DFT results

PBEsol+DMFT predicts that manganese substituting for indium in InAs (25% Mn) has a maximum long-time d-shell magnetic moment in the paramagnetic phase of 4.425 μB and a largest equal-time local magnetic moment of any d shell of 4.504 μB.
r²SCAN predicts that Sn4Cu2Ag [R-3m, #166] has a formation energy from the elements of 0.07 eV per atom.
LDA gives the (101) surface of VMo2B2 [P4/mbm] (5.5 Å film) a density of states N(E) averaged over approximately E_F ± 0.2 eV of 0.580 states/eV per atom.
r²SCAN gives GaIn2Sb3 (0 1 0) [Imm2, #44] (6.8 Å film) a surface energy per unit area of 0.51 J m⁻².
r2SCAN+D3(BJ) predicts that a neutral native hafnium interstitial in NbHf2S3Te3 [P3m1, #156] (36-atom cell) has a density of states N(E) averaged over approximately E_F ± 0.4 eV of 0.309 states/eV per atom.
PET-OMat-S (machine-learned potential) gives Pt5Nb4 [I4/mmm, #139] a stiffness matrix element C44 of 104.5 GPa, a maximum zone-centre phonon frequency ω_max of the modelled cell of 247.6 cm^-1, a Poisson's ratio ν_H in the Hill approximation of 0.339, a polycrystalline longitudinal elastic wave velocity v_l of 4.643 km s⁻¹, a transverse acoustic velocity v_T in polycrystalline form of 2.291 km s⁻¹ and a Debye temperature derived from elastic moduli of 299.9 K.
r²SCAN predicts that a neutral Mg-on-In antisite in MgIr2In [Fm-3m] (32-atom cell) has an average outward displacement of the defect's nearest neighbors of -0.022 Å and a largest host-atom relaxation distance of 0.022 Å.
GGA-PBEsol gives Cd3Mg2S4Se [Imm2, #44] a formation energy from the elements of -0.92 eV per atom.
MVS predicts that germanium substituting for antimony (site 1 of 2) in CoMnSb [Fm-3m, #225] (1 in 8) has a density of states N(E) averaged over approximately E_F ± 0.4 eV of 0.439 states/eV per atom, a DOS spin polarization near E_F of 16.12 %, a total magnetization of the cell of 31.57 μB and a maximum local spin moment of 3.797 μB.
r²SCAN predicts that Ca2MgAsSb [Cmc21] has a conduction-band effective mass of 0.34 m₀.
HSE predicts that Cu3Pt4W (1 0 0) [I4/mmm, #139] (5.8 Å film) has a density of states N(E) averaged over approximately E_F ± 0.2 eV of 0.427 states/eV per atom.
GGA-PBEsol gives Ir2LaSrGe4 (0 1 0) [Amm2, #38] (8.8 Å film) a surface energy per unit area of 1.21 J m⁻².
GGA-PBEsol gives AlZnCa (1 0 0) [Imm2, #44] (4.5 Å film) a surface energy per unit area of 1.05 J m⁻².
PET-OMAD-S (machine-learned potential) gives indium substituting for lead (site 1 of 2) in SnPb7S8 [I4/mmm, #139] (1 in 14) a substitution energy of 0.32 eV.
PET-OMat-S (machine-learned potential) predicts that GaCo6Nb4Ge [P-6m2, #187] has a Voigt–Reuss–Hill shear modulus of 88.19 GPa, a Hill Young's modulus E_H of 229.0 GPa, a stiffness matrix element C11 of 327.2 GPa, a stiffness matrix element C12 of 107.7 GPa, a stiffness matrix element C13 of 126.1 GPa and a stiffness matrix element C33 of 330.7 GPa.
r2SCAN+rVV10 gives a neutral Mo vacancy (site 2 of 2) in MoNCl3 [P-1] (40-atom cell) (remark: doubtful: the result may have an error that comes from the set-up or the analysis) an average outward displacement of the defect's nearest neighbors of -0.422 Å.
r2SCAN+SOC predicts that Rb3As2 [C2/c, #15] has a calculated bandgap energy of 0.00 eV.
EAM (force field) gives Ag2Au3 [P4/m, #83] a stiffness matrix element C44 of 48.86 GPa, a Poisson's ratio ν_H in the Hill approximation of 0.392, a polycrystalline longitudinal elastic wave velocity v_l of 3.431 km s⁻¹, a transverse acoustic velocity v_T in polycrystalline form of 1.445 km s⁻¹ and a Debye temperature derived from elastic moduli of 190.0 K.
HSE06+D3(BJ) gives a neutral niobium-site vacancy in NbVO4 [P-6m2, #187] (24-atom cell, from the pure elements) (remark: doubtful: it includes the strain energy of another functional's geometry) an E_form of 7.17 eV.
GGA-PBEsol gives Al3NiCo3 (11-20) [R3m, #160] (4.0 Å film) a workfunction of 4.26 eV.
optB86b-vdW gives TiMo2Ge6 [C222] a density of states N(E) averaged over approximately E_F ± 0.4 eV of 0.411 states/eV per atom.
HSE predicts that HgCdBe6S8 [F-43m, #216] has a density of 3.837 g cm⁻³, an average nearest-neighbor distance of 2.193 Å, a lattice parameter a of 10.26 Å, an average bond length from Hg to its 4 closest atoms of 2.450 Å and an average bond length from Cd to its 4 closest atoms of 2.437 Å.
PET-OMat-S (machine-learned potential) gives PtCo5Fe3 [Imm2, #44] a Voigt–Reuss–Hill shear modulus of 66.70 GPa, a Hill Young's modulus E_H of 175.3 GPa, a maximum zone-centre phonon frequency ω_max of the modelled cell of 267.3 cm^-1, a Poisson's ratio ν_H in the Hill approximation of 0.314, a polycrystalline longitudinal elastic wave velocity v_l of 4.888 km s⁻¹ and a transverse acoustic velocity v_T in polycrystalline form of 2.543 km s⁻¹.
optPBE-vdW gives silver substituting for cadmium (next to 3 S and 1 Te) in Zn4Cd2S3Te3 [P3m1, #156] (1 in 8) a calculated highest occupied to lowest unoccupied eigenvalue gap of 0.000 eV.